Computed values

We ran r2SCAN meta-GGA on Na2LiPO4 [Pna21] and found that its ρ is 2.58 g/cm³, its energy relative to competing phases is 12 meV per atom and its atomization energy per atom is 4.75 eV/atom. We ran DFT (PBE) on Na2Nb3B14 [P6/mmm] and found that its ΔEf is -0.23 eV/atom. When CsFeO₂ [Ima2, No. 46] is calculated with r²SCAN+U, the ΔEf is -1.78 eV/atom. When hexagonal Bi2Ge2Te5 [P-3m1] is calculated with r²SCAN+rVV10, the V/N is 31.3 Å³ per atom. When Bi₂SeS₂ [P3̄m1, No. 164] is calculated with r²SCANh, the theoretical minimum vertical gap between the valence and conduction bands is 1.79 eV, the theoretical SOC-corrected band gap is 1.05 eV, the ρ is 6.55 g/cm³ and the energy relative to competing phases is 41 meV per atom. We ran DD-r²SCANH with spin-orbit coupling on NaGaSe₂S₂ [P1, No. 1] and found that its offset of the lowest direct gap above the band gap computed with DD-r²SCANH is 0.21 eV. We ran r²SCAN+U on CaMn₆SiO₁₂ [I4₁/acd, No. 142] and found that its ΔEf is -2.38 eV/atom. We ran DFT (PBEsol) on Fe₂Co₄NiGa₃ [R3̄m, No. 166] and found that its maximum atomic magnetic moment μ_max is 2.69 Bohr magnetons, its μ0M is 0.00 T, its Fermi-level spin polarization magnitude is 0.0 % and its energy of the lowest non-ferromagnetic order relative to the ferromagnetic state is -12 meV per magnetic atom.